DFT results

When B_Zr substitutional defect in amorphous ZrB<sub>2</sub> (averaged over sites) is calculated with r2SCAN (remark: a learned potential made the glass), the Bader charge of B is -0.48 e, the Bader volume of B is 11.0 Å³, the magnetic moment of B is 0 μB and the distance from B to its nearest atom is 1.70 Å. We ran r2SCAN on cleavage along a (10-10) plane doped with B at Ga sites in hexagonal gallium mononitride in P6<sub>3</sub>mc, #186 (wurtzite phase, B areal density 1.51 nm⁻² (1 per 4 in-plane primitive cells), neutral supercell, cleavage plane between atomic layers separated by 1.84 Å, mixed Ga/N termination on each side, B in the uncleaved crystal) and found that its Bader charge of B is 2.18 e, its shortest B-N distance is 1.65 Å and its expansion normal to the sheet is -0.11 Å. When a B–Ti defect pair (B<sub>Si</sub>–Ti<sub>Hf</sub>) in zircon-type hafnium(IV) silicate (charge -1, atom: B with 4 O at 1.48 to 1.52 Å, part of the defect) is calculated with r2SCAN, the Bader charge of B (ground state) is 2.38 e. We ran r2SCAN on B trapped at a vacancy of Al in TiAlN2 in I41/amd (B next to 3 N, one Ti atom moved from its own site to a site of Al) and found that its Bader charge of B is 2.17 e and its Bader volume of B is 2.2 Å³.